Calculated properties

Crystal  System  Method  Remark  Result
TiN (100), bare  inhibitor layer of iodoethane (bound by EtI → C2H5* + I*), 1.78 nm² surface unit cell  RPBE//r2SCAN+rVV10  r2SCAN+rVV10 missed its lab check on layers' densities and losses; its electronic state is in doubt  areal density at saturation (limit: no sites left, or further molecules bound more than 0.6 eV less strongly than the first) 1.7 molecules per nm²
Ru(0001)-(2×2)-O (0.25 ML, hcp sites)  inhibitor layer of butanethiol (bound by BuSH → C4H9S* + ½ H2), 1.76 nm² surface unit cell  rev-vdW-DF2//r2SCAN+rVV10  r2SCAN+rVV10 missed its lab check on layers' densities and losses  areal density at saturation (limit: no sites left, or further molecules bound more than 1.6 eV less strongly than the first) 5.7 molecules per nm²
bare cubic TaN(100), distorted  inhibitor layer of trimethoxy(propyl)silane (bound by Si(nPr)(OMe)3 → SiC6H15O3* + ½ H2), 1.54 nm² surface unit cell  r2SCAN+rVV10  this method missed its lab check on layers' densities and losses; its electronic state is in doubt  areal density at saturation (limit: no sites left, or further molecules bound more than 1.8 eV less strongly than the first) 1.3 molecules per nm²
non-crystalline HfO₂ with 6.7 surface OH groups per square nanometer  inhibitor layer of benzoic acid (bound by PhCOOH + OH* → C7H5O2* + H2O), 1.19 nm² surface unit cell  r2SCAN+rVV10  this method missed its lab check on layers' densities and losses; one patch of a glass that a learned potential made  areal density at saturation (limit: no sites left, or further molecules bound more than 1.0 eV less strongly than the first) 5.0 molecules per nm²
bare Mo(110) slab  inhibitor layer of (dimethylamino)dimethyl(3,3,3-trifluoropropyl)silane (bound by SiMe2(C2H4CF3)(NMe2) → SiC7H15NF3* + ½ H2), 1.54 nm² surface unit cell  optB88-vdW//r2SCAN+rVV10  r2SCAN+rVV10 missed its lab check on layers' densities and losses  areal density at saturation (limit: no sites left, or further molecules bound more than 1.1 eV less strongly than the first) 2.0 molecules per nm²